Calculated properties

PBEsol on rescaled r2SCAN geometries predicts that one additional H atom incorporated in an amorphous Pd<sub>80</sub>Si<sub>20</sub> matrix (averaged over supercells, no ZPE correction) (remark: the same calculation in r2SCAN missed its lab check on diffusion barriers; for H in metallic glasses such barriers are mostly above the measured ones; a learned potential made the glass) has a per-atom activation energy of the permeation coefficient with H<sub>2</sub> gas as the reference state of 0.06 eV and an activation energy for diffusion Q<sub>d</sub> of 0.40 eV.

PBEsol on rescaled r2SCAN geometries predicts that one additional N atom incorporated in an amorphous W<sub>2</sub>N matrix (averaged over supercells, no ZPE correction) (remark: not checked against measurements; the glass itself settled at a saddle, which makes this unsure; leaves out a cell with no converged saddle; exchange with the host's own atoms wasn't searched, and may be easier; for H in metallic glasses such barriers are mostly above the measured ones; a learned potential made the glass) has a per-atom activation energy of the permeation coefficient with N<sub>2</sub> gas as the reference state of 0.87 eV.

PBEsol on rescaled r2SCAN geometries predicts that one additional F atom incorporated in an amorphous Ti<sub>35</sub>Si<sub>22</sub>N<sub>43</sub> matrix (in one cell, at the highest saddle of the easiest endless path, with nearby atoms Ti 1.99, Ti 2.00, Si 2.40 Å away, without zero-point energy) (remark: not checked against measurements; for H in metallic glasses such barriers are mostly above the measured ones; a learned potential made the glass) has a per-atom activation energy of the permeation coefficient with F<sub>2</sub> gas as the reference state of -1.70 eV and an activation energy for diffusion Q<sub>d</sub> of 2.63 eV.

RPBE on rescaled r2SCAN geometries gives one additional O atom incorporated in an amorphous TiN matrix (in one cell, at the highest saddle of the easiest endless path, with nearby atoms Ti 1.90, Ti 1.95, Ti 1.97, Ti 2.13 Å away, without zero-point energy) (remark: not checked against measurements; for H in metallic glasses such barriers are mostly above the measured ones; a learned potential made the glass) an E<sub>a</sub>,perm (per atom, vs. triplet O<sub>2</sub> gas) of -0.96 eV.

RPBE on rescaled r2SCAN geometries gives one additional O atom incorporated in an amorphous Ta<sub>50</sub>C<sub>25</sub>N<sub>25</sub> matrix (without zero-point correction, top of the lowest-barrier long-range migration path in one cell, tantalum neighbors at 1.92, 2.01 and 2.09 Å) (remark: not checked against measurements; a saddle's energy may be too low, if the glass itself settled; for H in metallic glasses such barriers are mostly above the measured ones; a learned potential made the glass) an E<sub>a</sub>,perm (per atom, vs. triplet O<sub>2</sub> gas) of -0.79 eV and an activation energy for diffusion Q<sub>d</sub> of 2.38 eV.

DFT (r2SCAN) predicts that one additional F atom incorporated in an amorphous Ru<sub>50</sub>Ta<sub>50</sub> matrix (in one cell, at the highest saddle of the easiest endless path, with nearby atoms Ta 2.09, Ta 2.18, Ta 2.18, Ru 2.20 Å away, without zero-point energy) (remark: not checked against measurements; for H in metallic glasses such barriers are mostly above the measured ones; a learned potential made the glass) has a per-atom activation energy of the permeation coefficient with F<sub>2</sub> gas as the reference state of -0.25 eV and an activation energy for diffusion Q<sub>d</sub> of 1.81 eV.

RPBE on rescaled r2SCAN geometries gives an extra O atom in amorphous Ta50Si20N30 (in one cell, at the highest saddle of the easiest endless path, with nearby atoms Ta 1.96, Ta 1.96, Ta 1.97 Å away, without zero-point energy) (remark: not checked against measurements; for H in metallic glasses such barriers are mostly above the measured ones; a learned potential made the glass) an E<sub>a</sub>,perm (per atom, vs. triplet O<sub>2</sub> gas) of -0.64 eV.

DFT (r2SCAN) predicts that one additional O atom incorporated in an amorphous Ti<sub>42</sub>Si<sub>8</sub>N<sub>50</sub> matrix (in one cell, at the highest saddle of the easiest endless path, with nearby atoms Si 1.72, Ti 2.15, Ti 2.19, Ti 2.71 Å away, without zero-point energy) (remark: not checked against measurements; a saddle's energy may be too low, if the glass itself settled; for H in metallic glasses such barriers are mostly above the measured ones; a learned potential made the glass) has an E<sub>a</sub>,perm (per atom, vs. triplet O<sub>2</sub> gas) of -1.35 eV and an activation energy for diffusion Q<sub>d</sub> of 3.28 eV.

DFT (r2SCAN) predicts that one additional H atom incorporated in an amorphous TiSi matrix (averaged over supercells, no ZPE correction) (remark: not checked against measurements; for H in metallic glasses such barriers are mostly above the measured ones; a learned potential made the glass) has a per-atom activation energy of the permeation coefficient with H<sub>2</sub> gas as the reference state of 0.65 eV and an activation energy for diffusion Q<sub>d</sub> of 1.15 eV.

DFT (r2SCAN) gives one additional C atom incorporated in an amorphous Ta<sub>4</sub>N<sub>5</sub> matrix (in one cell, at the highest saddle of the easiest endless path, with nearby atoms N 1.44, Ta 2.03, Ta 2.16, Ta 2.26, Ta 2.44 Å away, without zero-point energy) (remark: not checked against measurements; for H in metallic glasses such barriers are mostly above the measured ones; a learned potential made the glass) an activation energy of permeation (per atom, from diamond) of 3.15 eV.

DFT (r2SCAN) gives an extra Cl atom in amorphous WN (mean over cells, without zero-point energy) (remark: not checked against measurements; leaves out a cell with no converged saddle; for H in metallic glasses such barriers are mostly above the measured ones; a learned potential made the glass) a per-atom activation energy of the permeation coefficient with Cl<sub>2</sub> gas as the reference state of 4.99 eV.

RPBE on rescaled r2SCAN geometries predicts that one additional F atom incorporated in an amorphous WN matrix (averaged over supercells, no ZPE correction) (remark: not checked against measurements; a cell of the glass isn't fully settled; for H in metallic glasses such barriers are mostly above the measured ones; a learned potential made the glass) has a per-atom activation energy of the permeation coefficient with F<sub>2</sub> gas as the reference state of 0.46 eV and an activation energy for diffusion Q<sub>d</sub> of 2.57 eV.